optB86b-vdW run on ordered VMo0.75W0.25 (Fmmm) (remark: doubtful: it includes the strain energy of another functional's geometry) finished: E_f = -0.09 eV per atom